Q: What does HSE06 on r2SCAN geometries give for an In atom (neighbours O at 2.14, 2.17, 2.17, 2.22 and 2.52 Å; H at 1.83 Å; nearest metal Zn at 2.99 Å; 1.83 Å from the defect) at an O vacancy holding one H (charge -1; as H on metal; the missing O was bonded to 3 In; nearest metals In at 2.0 Å, In at 2.2 Å, In at 2.3 Å, Ga at 3.2 Å and Zn at 3.6 Å) in reduced-density amorphous InGaZnO4 (ρ = 4.75 g cm⁻³) (remark: such values missed their lab check, which had only other elements; a learned potential made the glass; it may ionize in a larger cell; metals trap two of the electrons, and in HSE06 such forms are almost never as stable as charge +1)?
A: The indium-115 quadrupolar coupling C_Q is 89 MHz and the asymmetry ηQ of the quadrupole coupling tensor is 0.44.